Calculations on the reaction SiCl* → Cl* + Si* on Si-terminated C49-TiSi2(021) (axes a < c < b) with rev-vdW-DF2 yield a Si-Cl distance in the transition state (breaking bond) of 2.57 Å, a magnitude of the transition state's imaginary frequency (rigid slab) of 99 cm-1, a net Bader charge on the adsorbate in the transition state of -0.65 e and a zero-point correction to the forward barrier of -0.02 eV.